Calculated properties

crystal	space group	system	method	remark	result
cubic Mo₃Sb₇	Im3̄m, No. 229	at the r2SCAN equilibrium geometry	LAK	-	ballistic conductance per area (across the (001) plane) 0.322 ×10¹⁵ S/m²; ballistic conductance per area (across the (110) plane) 0.335 ×10¹⁵ S/m²; ballistic conductance per area (across the (111) plane) 0.339 ×10¹⁵ S/m²
diamond cubic Si	-	(B_Si + In_Si) complex, total magnetization (μB): 1 for q = -1, 0 for q = -2	DFT-HSE06	the pair isn't bound at some charges	mass-weighted displacement ΔQ between the charge states (-1/-2) 1.40 amu^½ Å; largest displacement of an atom between the charge states (-1/-2) 0.09 Å
decomposition of adsorbed SiH₂OC(CH₃)(CHC(CH₃)(O)) to adsorbed acetylacetonate and adsorbed SiH₂ on the silicon-terminated (011) surface of PtSi (indexed with b < a < c)	-	acac: acetylacetonate	RPBE//rev-vdW-DF2	a much lower path may exist	activation barrier from the adsorbed reactant 1.05 eV
cubic Mo₃Al	Pm3̄n, No. 223	off-center N_Al	DFT-PBEsol	not checked against measurements	formation energy relative to that of N's most stable site (extreme Mo-rich limit, where a native defect costs no energy) 0.58 eV; formation energy relative to that of N's most stable site (extreme Al-rich limit, where a native defect costs no energy) 2.62 eV; formation energy relative to that of N's most stable site (chemical potentials midway between their two extremes) 1.60 eV
OH-terminated α-Al₂O₃(0001) with a bridging OH density of 15.3 nm⁻²	-	ordered monolayer of the aminosilane C8H21NSi (O-H* + R-SiMe2(NMe2) → O-SiMe2R* + HNMe2, R = butyl), molecules packed at 3.41 per nm², 2 to a cell	BEEF-vdW on rev-vdW-DF2 geometries	this kind of calculation missed its lab check; such changes were mostly too negative	change in work function on coating (the step in the vacuum level, with no band bending) 0.45 eV
Ru(0001), with a quarter layer of O in hcp hollows (2×2)	-	reaction Ru(dmbd)(CO)3 → C9H9O3Ru* + H* (dissociative adsorption; dmbd = 2,3-dimethylbutadiene), 1.01 nm² cell	transition-state theory on RPBE//r2SCAN+rVV10	r2SCAN+rVV10 missed its lab check on barriers; a higher saddle may lie on the way	log10 of the rate constant of crossing the barrier in s⁻¹ (from the adsorbed state, 100 °C) -12.2; log10 of the rate constant of crossing the barrier in s⁻¹ (from the adsorbed state, 200 °C) -6.8; log10 of the rate constant of crossing the barrier in s⁻¹ (from the adsorbed state, 300 °C) -3.4; log10 of the rate constant of crossing the barrier in s⁻¹ (from the adsorbed state, 400 °C) -0.9
a parallel bilayer of InSe sliding from AbbA BccB to AbbA CaaC stacking	-	under a vertical pressure of 1 GPa, sites lettered from the bottom, anions in capitals	optB86b-vdW	not checked against measurements; sensitive to the choice of valence shells	sliding barrier 32.01 meV per unit cell; sliding barrier per area 2.285 meV/Å²; peak interlayer shear stress 494 MPa
the reaction CHCC* → CCC* + H* on Ni/Si-terminated NiSi(111)	-	-	harmonic transition-state theory on rev-vdW-DF2	this method missed its lab check on barriers	log10 of the forward rate constant in s⁻¹ (200 °C) -3.5; log10 of the forward rate constant in s⁻¹ (300 °C) -0.5; log10 of the forward rate constant in s⁻¹ (400 °C) 1.6; log10 of the backward rate constant in s⁻¹ (300 °C, per site at unit coverages) 4.2
MoO₂Cl₂* → MoOCl₂* + O* on Si-terminated tetragonal MoSi₂(112) with 7.3 O/nm² preadsorbed	-	1.24 nm² surface supercell	harmonic transition-state theory on RPBE//rev-vdW-DF2	the layer has a lower arrangement that the search missed; the surface itself rearranges; may include a further rebuilding of the surface; only an estimate, as no saddle converged; may be too fast, as any rise to the separated fragments isn't counted	log10 of the reaction probability per collision from the gas (300 °C, if the layer doesn't block it) 0.0
the gas-phase reaction MgClI → MgCl + I	-	-	a collision-limit estimate on ωB97M-V//PBE0-D3(BJ)	not checked against measurements	log10 of an upper bound on the high-pressure rate constant in s⁻¹ (200 °C) -19.6; log10 of an upper bound on the high-pressure rate constant in s⁻¹ (300 °C) -13.4; log10 of an upper bound on the high-pressure rate constant in s⁻¹ (400 °C) -9.0
Sb single atom + V_S(top) in free-standing 1T-PtS₂ monolayer	-	-	rev-vdW-DF2 on r2SCAN+rVV10 geometries	not checked against measurements; may not be converged	barrier to pass through the sheet from where it lands (from above) 2.84 eV; barrier to pass through the sheet from where it lands (from below) 1.26 eV
amorphous phase of In-Ga-Zn-O with 3:1:2 cation stoichiometry	-	Zn atom (bonded to 4 O at 1.96 to 2.02 Å), quenched structure 1, no defects	HSE06 on r2SCAN geometries	such values missed their lab check; a learned potential made the glass	quadrupole coupling C_Q of ⁶⁷Zn -8.1 MHz
Br⁺ elimination from RuO₂Br₂⁺ in vacuum to yield RuO₂Br	-	-	ωB97M-V//ωB97X-D3(BJ)	not checked against measurements	dissociation energy at 0 K 3.35 eV
gas-phase negative ion formation via e⁻ + CCl₂Br → CCl₂⁻ + Br	-	-	CCSD(T)//ωB97X-D3(BJ)	not checked against measurements	thermochemical threshold energy at 0 K 0.55 eV
low-density non-crystalline InGaZnO₄ (mass density 4.75 g/cm³)	-	O atom (bonded to 1 In and 3 Zn at 1.90 to 2.27 Å), quenched structure 5, no defects	LAK on r2SCAN geometries	such values missed their lab check; a learned potential made the glass	quadrupole coupling C_Q of ¹⁷O -1.23 MHz
anatase (TiO₂)	-	Hᵢ	r2SCAN with HSE06 band edges	-	highest stable charge 1 e; lowest stable charge 0.00 e
m-HfO₂	-	Re_Hf, total magnetization (μB): 2 for q = +1, 3 for q = 0	DFT-r2SCAN	a lower electronic state was found; the host also self-traps holes; from an extrapolated curve; such barriers missed their lab check, and real ones can be far lower	classical capture barrier from the configuration-coordinate curves (hole capture at charge 0) 0.29 eV
cubic TaC	Fm3̄m, No. 225	Ag_C, rich limits from the elemental reference phases or the onset of spontaneous vacancy formation, neglecting secondary compound phases	RPBE on r2SCAN geometries	not checked against measurements	solution energy (Ta-rich, Ag from bulk Ag) 5.50 eV; solution energy (C-rich, Ag from bulk Ag) 5.92 eV
wurtzite BeO with Mg on 16.7% of the cation sites	-	stress-free, one quasi-random Be40Mg8O48 cell, single domain	DFT-PBEsol	not checked against measurements	elastic constant C11 348 GPa; elastic constant C12 128 GPa; elastic constant C13 110 GPa; elastic constant C33 341 GPa; elastic constant C44 109 GPa
bare m-WO₃(001) surface	-	etch step HF(g) → F (on 1 W) + H (on 1 O) (HF splitting its H-F bond, starting over W and O), surface unit cell of 1.08 nm²	r2SCAN+rVV10	-	Bader charge of the reacting W atom at the transition state 3.17 e; Bader charge of the reacting O atom at the transition state -1.20 e; Bader charge of the reacting F atom at the transition state -0.71 e; Bader charge of the reacting H atom at the transition state 0.67 e
gas-phase dissociation MeCH=NH → CH2CHNH + H	-	parent molecule: ethanimine	CCSD(T)//ωB97X-D3(BJ)	not checked against measurements	bond dissociation energy at 0 K 3.91 eV
Sr(C5Me5)2 adsorbed on bare Cu(111)	-	adsorbed without dissociation, 0.67/nm²	r2SCAN+rVV10	this method missed its lab check	adsorption energy (negative if bound) -1.57 eV
clean Ge(001)-(2×1)	-	reaction In (second layer) + Ge (top layer) → In (top layer) + Ge (second layer) (direct exchange between the top two layers; the two bonded atoms swap places directly, with no adatom or vacancy to help), surface cell area 2.56 nm²	HSE06-D3(BJ)//r2SCAN+rVV10	not checked against measurements	reaction energy -0.54 eV; reaction energy (to the product, at the best site found) -0.64 eV
gas-phase negative ion formation via e⁻ + GeClI₂ → GeClI⁻ + I	-	-	B2GP-PLYP-D3(BJ)//ωB97X-D3(BJ)	not checked against measurements	thermochemical threshold energy at 0 K -0.65 eV